DFT results

Task: estimate the r2SCAN+U result for Ac2 Al1 Fe1 O6 (R-3).
Answer: volume per atom 12 Å³/atom

Q: What does HSE06 give for SrLa2Al2VO9 (I4/mmm)?
A: The volume per atom is 11 Å³/atom.